DFT results

a polar tetragonal (P4mm) BaTiO3(001) slab between the (001) faces of two short-circuited platinum electrodes (17 cation layers with TiO2 termination, fcc Pt coherently strained to the film in-plane, ideal abrupt interfaces, single domain, full Nb substitution of the outermost cation plane at the top interface, polarization pointing to the top interface, plane 1 at the bottom interface) was studied in r2SCAN+rVV10 (remark: not checked against measurements), where its out-of-plane polar displacement of cations relative to anions in cation layer 13 equals 0.15 Å, its out-of-plane polar displacement of cations relative to anions in cation layer 14 equals 0.14 Å, its out-of-plane polar displacement of cations relative to anions in cation layer 15 equals 0.15 Å, its out-of-plane polar displacement of cations relative to anions in cation layer 16 equals 0.14 Å and its out-of-plane polar displacement of cations relative to anions in cation layer 17 equals 0.37 Å.